rhombohedral Ni₃Se₂ (space group R32) was studied in r2SCAN meta-GGA, where its transport spin polarization (negative if minority spins dominate) equals 0.00 %, its lowest plasma frequency ω_p along any direction equals 3.27 eV, its free-carrier plasma frequency along the direction where it is highest equals 3.28 eV, its resistivity–mean free path product equals 18.3 10⁻¹⁶ Ω m², its ρλ along the best axis equals 18.2 10⁻¹⁶ Ω m² and its ρλ figure of merit along the least favorable axis equals 18.4 10⁻¹⁶ Ω m². Within r2SCAN meta-GGA, Ba₅GeBr₅ (space group C2/m) is found to have a transport spin polarization (negative if minority spins dominate) of 0.00 %, a lowest plasma frequency ω_p along any direction of 1.65 eV, a free-carrier plasma frequency along the direction where it is highest of 2.20 eV, a resistivity–mean free path product of 57.3 10⁻¹⁶ Ω m², a ρλ along the best axis of 45.7 10⁻¹⁶ Ω m² and a ρλ figure of merit along the least favorable axis of 73.0 10⁻¹⁶ Ω m². Within r2SCAN meta-GGA, Ag3Al (space group Fm-3m) is found to have a transport spin polarization (negative if minority spins dominate) of 0.00 %, a lowest plasma frequency ω_p along any direction of 8.92 eV, a free-carrier plasma frequency along the direction where it is highest of 8.92 eV, a resistivity–mean free path product of 8.8 10⁻¹⁶ Ω m², a ρλ along the best axis of 8.8 10⁻¹⁶ Ω m² and a ρλ figure of merit along the least favorable axis of 8.8 10⁻¹⁶ Ω m². MgB (space group R3̄m) was studied in r2SCAN meta-GGA, where its transport spin polarization (negative if minority spins dominate) equals 0.00 %, its lowest plasma frequency ω_p along any direction equals 4.97 eV, its free-carrier plasma frequency along the direction where it is highest equals 6.11 eV, its resistivity–mean free path product equals 13.7 10⁻¹⁶ Ω m², its ρλ along the best axis equals 12.3 10⁻¹⁶ Ω m² and its ρλ figure of merit along the least favorable axis equals 17.5 10⁻¹⁶ Ω m². Within r2SCAN+rVV10, Bi4Sb3Te (space group Pm) is found to have a transport spin polarization (negative if minority spins dominate) of 0.00 %, an RMS Fermi velocity v_F,rms of 8.28 10⁵ m/s, a lowest plasma frequency ω_p along any direction of 4.28 eV, a resistivity–mean free path product of 17.4 10⁻¹⁶ Ω m², a ρλ along the best axis of 12.6 10⁻¹⁶ Ω m² and a ρλ figure of merit along the least favorable axis of 23.8 10⁻¹⁶ Ω m². MoOs₃ (space group P6₃/mmc) was studied in r2SCAN meta-GGA, where its transport spin polarization (negative if minority spins dominate) equals 0.00 %, its lowest plasma frequency ω_p along any direction equals 5.25 eV, its free-carrier plasma frequency along the direction where it is highest equals 8.27 eV, its resistivity–mean free path product equals 7.0 10⁻¹⁶ Ω m², its ρλ along the best axis equals 4.3 10⁻¹⁶ Ω m² and its ρλ figure of merit along the least favorable axis equals 10.1 10⁻¹⁶ Ω m². Within r2SCAN meta-GGA, CaAg₂Al (space group Pnma) is found to have a transport spin polarization (negative if minority spins dominate) of 0.00 %, a lowest plasma frequency ω_p along any direction of 2.23 eV, a free-carrier plasma frequency along the direction where it is highest of 4.21 eV, a resistivity–mean free path product of 25.8 10⁻¹⁶ Ω m², a ρλ along the best axis of 17.4 10⁻¹⁶ Ω m² and a ρλ figure of merit along the least favorable axis of 46.4 10⁻¹⁶ Ω m². Within r2SCAN meta-GGA, Rh2SnSi (space group Pmmn) is found to have a transport spin polarization (negative if minority spins dominate) of 0.00 %, a lowest plasma frequency ω_p along any direction of 4.12 eV, a free-carrier plasma frequency along the direction where it is highest of 6.21 eV, a resistivity–mean free path product of 14.0 10⁻¹⁶ Ω m², a ρλ along the best axis of 11.1 10⁻¹⁶ Ω m² and a ρλ figure of merit along the least favorable axis of 22.6 10⁻¹⁶ Ω m². Ca₂AlGe (space group Amm2) was studied in r2SCAN meta-GGA, where its transport spin polarization (negative if minority spins dominate) equals 0.00 %, its lowest plasma frequency ω_p along any direction equals 1.35 eV, its free-carrier plasma frequency along the direction where it is highest equals 3.89 eV, its resistivity–mean free path product equals 38.0 10⁻¹⁶ Ω m², its ρλ along the best axis equals 17.3 10⁻¹⁶ Ω m² and its ρλ figure of merit along the least favorable axis equals 100.3 10⁻¹⁶ Ω m². Within r2SCAN+rVV10, BaCo₂P₂ (space group I4/mmm) is found to have a transport spin polarization (negative if minority spins dominate) of 37 %, an RMS Fermi velocity v_F,rms of 5.05 10⁵ m/s, a lowest plasma frequency ω_p along any direction of 2.63 eV, a resistivity–mean free path product of 14.6 10⁻¹⁶ Ω m², a ρλ along the best axis of 11.1 10⁻¹⁶ Ω m² and a ρλ figure of merit along the least favorable axis of 38.2 10⁻¹⁶ Ω m². Pt2Te3 (space group R-3m) was studied in r2SCAN+rVV10, where its transport spin polarization (negative if minority spins dominate) equals 0.00 %, its RMS Fermi velocity v_F,rms equals 6.79 10⁵ m/s, its lowest plasma frequency ω_p along any direction equals 2.33 eV, its resistivity–mean free path product equals 27.0 10⁻¹⁶ Ω m², its ρλ along the best axis equals 21.0 10⁻¹⁶ Ω m² and its ρλ figure of merit along the least favorable axis equals 63.0 10⁻¹⁶ Ω m². TlHfSe2 (space group R-3m) was studied in r2SCAN+rVV10, where its transport spin polarization (negative if minority spins dominate) equals 0.00 %, its RMS Fermi velocity v_F,rms equals 5.57 10⁵ m/s, its lowest plasma frequency ω_p along any direction equals 1.20 eV, its resistivity–mean free path product equals 17.8 10⁻¹⁶ Ω m², its ρλ along the best axis equals 12.3 10⁻¹⁶ Ω m² and its ρλ figure of merit along the least favorable axis equals 182.1 10⁻¹⁶ Ω m². Within r2SCAN meta-GGA, Y4CoGa3 (space group Pmm2) is found to have a transport spin polarization (negative if minority spins dominate) of 2 %, a lowest plasma frequency ω_p along any direction of 1.49 eV, a free-carrier plasma frequency along the direction where it is highest of 3.20 eV, a resistivity–mean free path product of 23.9 10⁻¹⁶ Ω m², a ρλ along the best axis of 16.7 10⁻¹⁶ Ω m² and a ρλ figure of merit along the least favorable axis of 64.0 10⁻¹⁶ Ω m². Within r2SCAN meta-GGA, Ti4ZnIn3 (space group P4/mmm) is found to have a transport spin polarization (negative if minority spins dominate) of 0.00 %, a lowest plasma frequency ω_p along any direction of 1.47 eV, a free-carrier plasma frequency along the direction where it is highest of 4.13 eV, a resistivity–mean free path product of 18.3 10⁻¹⁶ Ω m², a ρλ along the best axis of 12.9 10⁻¹⁶ Ω m² and a ρλ figure of merit along the least favorable axis of 123.5 10⁻¹⁶ Ω m². Within r2SCAN meta-GGA, beta-Ti₃Au (space group Pm3̄n) is found to have a transport spin polarization (negative if minority spins dominate) of 0.00 %, a lowest plasma frequency ω_p along any direction of 2.56 eV, a free-carrier plasma frequency along the direction where it is highest of 2.56 eV, a resistivity–mean free path product of 17.5 10⁻¹⁶ Ω m², a ρλ along the best axis of 17.5 10⁻¹⁶ Ω m² and a ρλ figure of merit along the least favorable axis of 17.5 10⁻¹⁶ Ω m². Hf₄PdAg (space group P4/mmm) was studied in r2SCAN meta-GGA, where its transport spin polarization (negative if minority spins dominate) equals 0.00 %, its lowest plasma frequency ω_p along any direction equals 2.80 eV, its free-carrier plasma frequency along the direction where it is highest equals 4.10 eV, its resistivity–mean free path product equals 17.9 10⁻¹⁶ Ω m², its ρλ along the best axis equals 14.2 10⁻¹⁶ Ω m² and its ρλ figure of merit along the least favorable axis equals 36.9 10⁻¹⁶ Ω m².